Simulation summary

With r²SCAN, we obtain for BaCu$_{2}$O$_{4}$ (I4$_{1}$/a, #88) (at a temperature of 300 K) a lattice thermal conductivity (a) of 8.0 W/(m K), a lattice thermal conductivity (b) of 8.0 W/(m K) and a lattice thermal conductivity (c) of 6.9 W/(m K).
With r²SCAN, we obtain for molybdenum trioxide (MoO$_{3}$) (P6$_{3}$/m, #176) (at a temperature of 300 K) a lattice thermal conductivity (a) of 1.7 W/(m K), a lattice thermal conductivity (b) of 1.7 W/(m K) and a lattice thermal conductivity (c) of 8.8 W/(m K).
With r²SCAN, we obtain for CuRhSnSe$_{4}$ (Imma, #74) (at a temperature of 300 K) a lattice thermal conductivity of 4.8 W/(m K), an isotopically pure lattice thermal conductivity of 4.8 W/(m K), a lattice thermal conductivity in 100 nm grains of 2.4 W/(m K), a lattice thermal diffusivity of 2.6 mm²/s, an isochoric heat capacity of 1.81 MJ/(m³ K) and a heat capacity weighted anharmonic linewidth percent of frequency of 2.1.
Calculations on Gd$_{2}$GeO$_{5}$ (P2$_{1}$/c, #14) (at a temperature of 600 K) with r²SCAN yield a lattice thermal conductivity of 1.4 W/(m K), an isotopically pure lattice thermal conductivity of 1.4 W/(m K), a lattice thermal conductivity in 100 nm grains of 1.3 W/(m K), a lattice thermal diffusivity of 0.48 mm²/s, an isochoric heat capacity of 2.82 MJ/(m³ K) and a heat capacity weighted anharmonic linewidth percent of frequency of 6.1.
With r²SCAN, we obtain for La$_{2}$Hf$_{2}$O$_{5}$S$_{2}$ (I4/mmm, #139) (at a temperature of 300 K) a lattice thermal conductivity of 9.7 W/(m K), an isotopically pure lattice thermal conductivity of 9.7 W/(m K), a lattice thermal conductivity in 100 nm grains of 5.8 W/(m K), a lattice thermal diffusivity of 4.9 mm²/s, an isochoric heat capacity of 1.96 MJ/(m³ K) and a heat capacity weighted anharmonic linewidth percent of frequency of 1.6.
With r²SCAN, we obtain for K$_{5}$Pr$_{4}$Si$_{4}$O$_{16}$F (I$\bar{4}$, #82) (at a temperature of 300 K) a lattice thermal conductivity of 2.2 W/(m K), an isotopically pure lattice thermal conductivity of 2.2 W/(m K), a lattice thermal conductivity in 100 nm grains of 1.7 W/(m K), a lattice thermal diffusivity of 0.98 mm²/s, an isochoric heat capacity of 2.21 MJ/(m³ K) and a heat capacity weighted anharmonic linewidth percent of frequency of 2.2.
With r²SCAN+rVV10, we obtain for Ba2MgS3 (Pnma) (at 600 K) a lattice thermal conductivity of 1.3 W/(m K), an isotopically pure lattice thermal conductivity of 1.3 W/(m K), a lattice thermal conductivity in 100 nm grains of 1.0 W/(m K), a lattice thermal diffusivity of 0.84 mm²/s, an isochoric heat capacity of 1.49 MJ/(m³ K) and a heat capacity weighted anharmonic linewidth percent of frequency of 4.0.
With r²SCAN, we obtain for Y$_{3}$ONS$_{2}$ (C2/m, #12) (at a temperature of 600 K) a lattice thermal conductivity (a) of 3.2 W/(m K), a lattice thermal conductivity (b) of 5.2 W/(m K) and a lattice thermal conductivity (c) of 2.6 W/(m K).